DFT results

Q: What does r2SCAN meta-GGA give for AgSbP₂S₆ (space group No. 4) (remark: without LO-TO splitting)?
A: The highest Γ-point phonon frequency is 636 cm-1.